Simulation summary

Within N12, the point defect Sn(Si) in Pd₅Y₂Si₂ (space group P4/mmm, no. 123) (1 in every 8 substituted) is found to have a mean density of states in a window of roughly ±0.4 eV centred on E_F of 0.345 states/eV per atom. The point defect Sb(Ge) in Co₇Zr₄Ge₆ (space group Im3̄m, no. 229) (1 in every 12 substituted) was studied in HSE06, where its ΔE_sub equals 0.98 eV. Cu₃Ca₃AsPSb (space group P6̄2c, no. 190) was studied in N12 (remark: doubtful: it includes the strain energy of another functional's geometry), where its E_mix (ref. Ca₃Cu₃As₂Sb and Ca₃Cu₃P₂Sb, both P6̄2m) equals 1.380 meV/atom. PbVAsO6 (space group P312) was studied in HISS+SOC (remark: doubtful), where its m_e* equals 1.30 m_e. Within r2SCAN, the point defect Mg(Ti) in HfTi₂Ag₂S₆ (space group P3̄1m, no. 162) (with 16.7% magnesium) is found to have a mean density of states in a window of roughly ±0.4 eV centred on E_F of 0.482 states/eV per atom. Within SevenNet-l3i5 (machine-learned potential), a neutral Te vacancy (site 5 of 9) in InSb5Te9 (space group P3m1) (45-atom cell, from the pure elements) (remark: doubtful: it includes the strain energy of another functional's geometry) is found to have an E_f of 0.93 eV. A (110)-oriented surface of CoTa₈ (space group I4/mmm, no. 139) (film thickness 13.5 Å) was studied in PBEsol, where its surface energy equals 2.73 J/m2. Within PBEsol, a (112̄0)-oriented surface of Sc₃C (space group R3̄m, no. 166) (film thickness 8.2 Å) is found to have a mean density of states in a window of roughly ±0.2 eV centred on E_F of 1.248 states/eV per atom.